First-principles data

We ran PET-MAD-S 1.6 (machine-learned potential) on HfAgAu3 in Amm2 and found that its volume is 18.3 Å^3/atom.